When dolomite CaMgC2O6 [R-3] (under uniaxial strain of +0.8% in the [11-20] direction) is calculated with r2SCAN (remark: doubtful: two programs disagree under PBEsol), the average electron effective mass is 1.66 m_0.
When Ga2AlNAs2 [P3m1] is calculated with PET-OMat-S (machine-learned potential), the formation energy is -0.2 eV per atom.